First-principles data

With r²SCAN+rVV10, we obtain for the reaction Ru(acac)3 → Ru(acac)2* + acac* (Ru(acac)3 = tris(acetylacetonato)ruthenium) at a full inhibitor layer of bis(dimethylamino)dimethylsilane (bound by SiMe2(NMe2)2 → SiC6H17N2* + ½ H2; 1.9 per nm²), less one molecule per cell, on bare Ru(0001) (1.57 nm² cell) a transition-state Ru···O separation, minimum of 3 reacting pairs of 2.73 Å, a reacting Ru-O distance at the transition state, longest of 3 of 3.27 Å and a reacting Ru-Ru distance at the TS of 2.76 Å. With r²SCAN+rVV10, we obtain for the reaction RuO4 → RuO3* + O* at a full inhibitor layer of butyl(dimethylamino)dimethylsilane (bound by SiMe2(nBu)(NMe2) → SiC8H20N* + ½ H2; 1.3 per nm²), less one molecule per cell, on bare Cu(111) (1.48 nm² cell) a reacting Ru-O distance at the transition state of 2.66 Å, a reacting Ru-Cu distance at the transition state of 2.58 Å and a reacting O-Cu distance at the transition state of 1.87 Å. With r²SCAN+rVV10, we obtain for the reaction RuCpEt(CO)2 → Ru(C5H5)Et(CO)* + CO (RuCpEt(CO)2 = dicarbonyl(cyclopentadienyl)(ethyl)ruthenium) at a full inhibitor layer of acetic acid (bound by AcOH + OH* → C2H3O2* + H2O; 3.4 per nm²) on amorphous SiO2 with 4.1 OH per nm² (1.45 nm² cell) (remark: an unconfirmed saddle; one patch of a glass that a learned potential made; the slab has a lower form) a reacting Ru-O distance at the transition state of 3.27 Å and a reacting Ru-C distance at the transition state of 3.51 Å. Calculations on the reaction [C4H10O3P]* + Ru(tmm)(CO)3 → [C4H10O3P]Ru(tmm)(CO)2* + CO (Ru(tmm)(CO)3 = tricarbonyl(trimethylenemethane)ruthenium) at a full inhibitor layer of butylphosphonic acid (bound by BuPO3H2 → PC4H10O3* + ½ H2; 5.4 per nm²), less one molecule per cell, on pristine Co(0001) (1.47 nm² supercell) with r²SCAN+rVV10 (remark: an unconfirmed saddle) yield a reacting Ru-O distance at the transition state of 2.29 Å and a reacting Ru-C distance at the transition state of 2.47 Å. With r²SCAN+rVV10, we obtain for the reaction Ru(tmm)(CO)3 → Ru(tmm)(CO)2* + CO (Ru(tmm)(CO)3 = tricarbonyl(trimethylenemethane)ruthenium) at a full inhibitor layer of aniline (bound by aniline → C6H6N* + H*; 2.7 per nm²) on bare a-Al2O3 (1.11 nm² supercell) (remark: an unconfirmed saddle; one patch of a glass that a learned potential made) a reacting Ru-O distance at the transition state of 2.95 Å and a reacting Ru-C distance at the transition state of 3.21 Å.